Simulation summary

LDA on r²SCAN+rVV10 geometries run on a free-standing (110) film of 6 cation layers cut from rutile (P42/mnm) GeO2, 2×1 cell, bare, doped with 1 Si for Ge per 36 Å² cell, dopants in the outermost cation layer (remark: the same calculation in r2SCAN+rVV10 missed its lab check) finished: ΔE_seg of Si from the film centre (favourable if < 0) = 0.192 eV per Si
DD-PBE0 on HSE06 geometries run on zinc-blende GaP (F-43m), Au on Ga's site, charge -1, spin 1/2, about Cs symmetry finished: total spin population on the Au atoms = 0.21 electrons, total spin population on the Ga atoms = 0.11 electrons, total spin population on the P atoms = 0.68 electrons
r²SCAN on r²SCAN+rVV10 geometries run on pristine tungsten (110) substrate, surface W atom (bonded to H and 10 W, and to Si of the adsorbate; level with the adsorbate-free surface's top heavy atom; one of 4 alike) beside intact adsorbed Si2H6, surface coverage 0.88 nm⁻² (remark: partly dissociated, with a bond stretched by over 18%; at best metastable, as a reacted form is lower) finished: atoms-in-molecules (AIM) charge on W in the ground state = 0.17 e, Bader charge on W in the core-hole state, including the charge of the hole = -0.47 e, range of initial-state W 4f7/2 core-level shifts among like atoms (max − min) = 0.15 eV
r²SCAN run on gallium nitride, P–vacancy complex (P_N–V_N), charge 0, Cs symmetry, atom: the defect's P, with 4 Ga as neighbours finished: largest eigenvalue of the on-site force-constant matrix (all other atoms held fixed) = 21.1 eV/Å², self-force constant along the middle principal axis with the rest of the lattice frozen = 19.4 eV/Å², minimum principal value of the onsite force-constant tensor Φii (all other atoms clamped) = 19.2 eV/Å²
HSEsol run on α-quartz silica (P3₂21, #154), Au on the Si site, most stable geometry for each charge state (remark: depends on the cell's size; not checked against measurements) finished: lowest of the three principal elastic dipole components, charge -1, Fermi level pinned to the VBM (positive = lattice dilation) = -1.6 eV, middle eigenvalue of the elastic dipole tensor, charge state -1, EF at the valence band maximum (positive for lattice expansion) = 8.7 eV, maximum eigenvalue of the elastic dipole tensor Pij for q = -1 and EF = E_VBM (positive = expansive) = 20.5 eV
rev-vdW-DF2 on r²SCAN+rVV10 geometries run on one Xe atom on free-standing monolayer 1H-MoS2 with a hole of one ring (three Mo and three S columns) (remark: r2SCAN+rVV10 missed its lab check on the few such cases measured; the empty sheet may be in a higher spin state) finished: physisorption energy (negative if bound) = -0.570 eV
transition-state theory with Eckart tunneling on ωB97M-V//ωB97X-D3(BJ) run on protonolysis reaction SiH₂I₂(g) + CH₃CH₂OH(g) → SiHI₂OCH₂CH₃(g) + H₂(g) (remark: this method missed its lab check on rates) finished: log10 of the bimolecular rate constant in cm³/(molecule·s) at 100 °C (high-pressure limit) = -29.8, log10 of the bimolecular rate constant in cm³/(molecule·s) at 200 °C (high-pressure limit) = -26.9, log10 of the bimolecular rate constant in cm³/(molecule·s) at 300 °C (high-pressure limit) = -24.8, log10 of the bimolecular rate constant in cm³/(molecule·s) at 400 °C (high-pressure limit) = -23.4
LDA run on rutile TiO₂ supercell of 12 formula units with 3 Ti replaced by B and another 1 B added interstitially, most stable configuration found, cell and ions fully relaxed, P1 symmetry, ideal rutile axes (a ≤ b) (remark: not checked against measurements; the rutile cell is partly reconstructed; the rutile cell can't hold a distortion that may lower it; undoped rutile TiO2 comes out much too soft; includes local shifts around the defects) finished: average Ti polar off-centering along a = 0.014 angstrom, polar displacement parallel to b averaged over titanium sites = 0.001 angstrom, mean Ti polar displacement along the c axis = 0.029 angstrom
r²SCAN on HSE06 geometries run on beta-gallium oxide (C2/m, #12), Bi on the Ga site, charge +1, spin 1/2, on the Ga site with 6 O at a mean 2.00 Å, about Cs symmetry, nucleus: Ga with 6 O at 1.93 to 2.09 Å, 5.52 Å from the atom with the most spin, mean of 2 alike (remark: the isotropic part lacks core polarization; in a test radical the isotropic part was over 25% off the all-electron value) finished: isotropic hyperfine parameter a(⁶⁹Ga) = 19.5 MHz, b(⁶⁹Ga) (axial hf term, A∥ = a + 2b) = 0.16 MHz
HSE06 run on cubic Y2O3 (Ia-3), F on O's site next to Ge on Y's site, charge -1, spin 1/2, on the Y site with 6 O at a mean 2.28 Å, about C1 symmetry, nucleus: O with 1 Ge at 1.92 Å and 3 Y at 2.26 to 2.42 Å, 1.92 Å from the atom with the most spin finished: p contribution to the site's PAW-sphere spin magnetisation = 0.026 electrons
RPBE//r²SCAN+rVV10 run on β-ZrF₄ (100) facet, reaction Zr* + 4 F* + 4 H2O(g) → Zr vacancy + Zr(OH)4(g) + 4 HF(g) at a top Zr atom (originally bonded to 6 F), 1.54 nm^2 surface supercell (remark: r2SCAN+rVV10 missed its lab check on which materials etch) finished: overall reaction energy, normalised to the number of atoms removed = 3.15 eV
ωB97M-V/SMD//B3LYP-D4 run on second intermediate (Int2) in aqueous OH⁻ cleavage of the Si-Si bond in the Si(SiH₃)₂(OH)-SiH₃ silicon cluster model, 4 further explicit waters, etchant at 1 mol/L, associative path; at this point: with the bond broken and a new group on the center finished: IAO charge on the central Si atom = 1.04 e, partial charge on the leaving silicon from intrinsic atomic orbital analysis = -0.23 e